According to PBEsol ΔSCF on r2SCAN+rVV10 geometries, a surface Ru atom (bonded to 6 Al and 4 Ru, and to C and O of the adsorbate; 0.1 Å above the adsorbate-free surface's top heavy atom) beside intact adsorbed HCHO on bare RuAl(110) (coverage 1.00 per nm²) (remark: its lab check passed, but had no case like this; its calibration, in a metal, may not carry over) has a Ru 3d5/2 binding energy (referenced to the Fermi level, calibrated to one measured line) of 278.98 eV. According to RPBE ΔSCF on r2SCAN+rVV10 geometries, a surface Ru atom (bonded to O and 9 Ru, and to W of the adsorbate; 1.2 Å below the adsorbate-free surface's top heavy atom) beside reacted WOCl4 (split into Cl3OW (on O and Ru) and Cl (on Ru)) on Ru(0001), with a quarter layer of O in hcp hollows (2×2) (coverage 0.99 per nm²) (remark: its lab check passed, but had no case like this; other products may be lower) has a Ru 3d5/2 binding energy (referenced to the Fermi level, calibrated to one measured line) of 280.09 eV and a Ru 3d5/2 relative binding energy (substrate line set to zero) of 0.09 eV.